ScI3 (R-3) | the RPA on formation and cohesion (on r²SCAN's orbitals) | E_f (RPA): -1.44 eV atom⁻¹ | RPA atomization energy per atom: 3.31 eV atom⁻¹; vs experiment: formation enthalpy -552 kJ/mol (FeCl3 type, 298 K), cohesive energy 3.23 eV per atom (heats of formation)
KCu4Se3 (P4/mmm) | the RPA on formation and cohesion (on r²SCAN's orbitals) | E_f (RPA): -0.48 eV atom⁻¹